Crystal; Symmetry; Functional; Remark; Energy of formation [eV per atom]
Ti3VAl2C2; P3m1; HSE06; -; -0.80
NbV2RuN4; P3m1; PET-MAD-S 1.6 (machine-learned potential); -; -0.85
TaCuSe2; P63mc; r²SCAN; -; -0.60
ZnAu2GeSe4; #82; LDA; -; -0.17
W-Ni-In compound WNi3In2; #123; TPSS; -; 0.01
francium barium chloride (Fr2BaCl4); #139; r²SCAN+SOC; -; -2.45
SrGeO2; #59; MACE-MPA-0 (machine-learned potential); doubtful: it relaxed to a cell whose proportions differ from the given one's by over 8%; -2.22
sodium lithium indium oxide (Na2Li3InO4); #5; HSE06; -; -1.54
Mn-Pt compound MnPt4; #87; HSE06; not the ground state; -0.42
sodium barium phosphide (Na2BaP2); #139; r²SCAN; -; -0.78
magnesium lead mercury sulfide (MgPbHg2S4); #121; PET-OMAD-S (machine-learned potential); -; -0.51
lead gallium aluminum sulfide (PbGaAlS4); #125; LDA; doubtful: it includes the strain energy of another functional's geometry; -0.88
barium iron lead oxide (Ba3Fe2PbO9); #164; r²SCAN; not the ground state; -2.09
ordered Mo0.5W0.5GeSi; #65; WC; -; -0.28
titanium vanadium antimonide (TiV2Sb); #40; HSE06; doubtful: it includes the strain energy of another functional's geometry; -0.35
hafnium platinum selenide (Hf3PtSe8); #164; r²SCAN+rVV10; doubtful: it includes the strain energy of another functional's geometry; -1.28
TiBrCl2; #1; rVV10; -; -1.72
ordered Ga0.75Al0.25As0.5Sb0.5; #25; mBEEF; -; -0.31
ZrCr5Ga2; P-4m2; vdW-DF-cx; doubtful: it includes the strain energy of another functional's geometry; 0.03
barium manganese tin antimonide (BaMnSnSb); #63; r²SCAN; -; -0.58
V3W5; Im-3m; r²SCAN+rVV10; -; -0.09
Cd6ZnTe7; R3m; r²SCAN-L; doubtful: it includes the strain energy of another functional's geometry; -0.52
RuCuP; F-43m; PBEsol; -; -0.28
mercury zinc sulfide (HgZn5S6); #21; PBEsol; -; -0.72